Simulation summary

Q: What does r²SCAN+U give for orthorhombic NaAlVO4 (Cmc21, no. 36)?
A: The magnetic moment per atom is 0.00 μB/atom.

Task: estimate the HSE06 result for tetragonal B2SbAs (I-42d, no. 122).
Answer: magnetic moment per atom 0.00 μB/atom

Q: What does PBE give for orthorhombic Na2(OH)I (Pnma, no. 62)?
A: The magnetic moment per atom is 0.00 μB/atom.

Q: What does r2SCAN give for hexagonal ThGe2O6 (P63/mcm, no. 193)?
A: The magnetic moment per atom is 0.00 μB/atom.

Task: estimate the PBE+U result for orthorhombic MnO (Pbca, no. 61).
Answer: magnetic moment per atom 0.00 μB/atom

Q: What does r²SCAN+rVV10 give for Li3Mn2AsTe2 (P4/nmm)?
A: The magnetic moment per atom is 0.00 μB/atom.

Task: estimate the r²SCAN+rVV10 result for γ-In2Se3 (P61, no. 169).
Answer: magnetic moment per atom 0.00 μB/atom

Q: What does r2SCAN give for KTaSe3 (Cmc21)?
A: The magnetic moment per atom is 0.00 μB/atom.

Task: estimate the r²SCAN+rVV10 result for monoclinic SiH4 (P21/c, no. 14).
Answer: magnetic moment per atom 0.00 μB/atom

Q: What does r²SCAN+U give for monoclinic Pr2CoPtO6 (P21/c, no. 14) (remark: 4f moments left out)?
A: The magnetic moment per atom is 0.00 μB/atom.

Task: estimate the r²SCAN+D4 result for triclinic AsHF6 (P-1, no. 2).
Answer: magnetic moment per atom 0.00 μB/atom

Task: estimate the r2SCAN result for trigonal TiCu2P2 (P-3m1, no. 164).
Answer: magnetic moment per atom 0.00 μB/atom

Q: What does r2SCAN give for Mo3C2 (Cmcm)?
A: The magnetic moment per atom is 0.00 μB/atom.

Task: estimate the r²SCAN+rVV10 result for half-Heusler LiCaP (F-43m, no. 216).
Answer: magnetic moment per atom 0.00 μB/atom

Q: What does r2SCAN give for hexagonal RbAu3Tl5 (P6/mmm, no. 191)?
A: The magnetic moment per atom is 0.00 μB/atom.

Q: What does r2SCAN give for La5V3N10 (P4mm)?
A: The magnetic moment per atom is 0.00 μB/atom.

Task: estimate the r2SCAN result for rhombohedral Ca3La8Ni8 (R-3m, no. 166).
Answer: magnetic moment per atom 0.00 μB/atom

Task: estimate the r²SCAN+rVV10 result for CsK2Au3Bi2 (C2/m).
Answer: magnetic moment per atom 0.00 μB/atom

Task: estimate the HSE06 result for LuS2 (P21/c).
Answer: magnetic moment per atom 0.00 μB/atom

Q: What does HSE06 give for tetragonal Sr2TiReO6 (P4/mmm, no. 123)?
A: The magnetic moment per atom is 0.00 μB/atom.

Q: What does r²SCAN+rVV10 give for monoclinic PbSnS2 (P21/m, no. 11)?
A: The magnetic moment per atom is 0.00 μB/atom.

Q: What does HSEsol give for tetragonal double perovskite Sr2ZnWO6?
A: The magnetic moment per atom is 0.00 μB/atom.

Task: estimate the r²SCAN+U result for Ba4FeTaO8 (Cmmm).
Answer: magnetic moment per atom 0.00 μB/atom

Q: What does r²SCAN+U give for tetragonal Ac2FeAlO6 (P4/mmm, no. 123)?
A: The magnetic moment per atom is 0.00 μB/atom.